Calculated properties

When TiZn2 (P-3m1, No. 164) (on the lattice of ScZn2) is calculated with PBEsol, the ρ0 × λ (∥ c) is 23.86 10⁻¹⁶ Ω m².
When TaIr2Cu (P4/mmm) (on the lattice of TaCo2Cu) is calculated with r2SCAN, the ρ0 × λ (∥ c) is 26.45 10⁻¹⁶ Ω m².
We ran r2SCAN on BaPd2Al3 (P6/mmm, No. 191) (on the lattice of BaCu2Al3) and found that its ρ0 × λ (∥ c) is 9.767 10⁻¹⁶ Ω m².
We ran r2SCAN on BaPdP (P63/mmc, No. 194) (on the lattice of BaCuP) and found that its ρ0 × λ (∥ c) is 90.13 10⁻¹⁶ Ω m².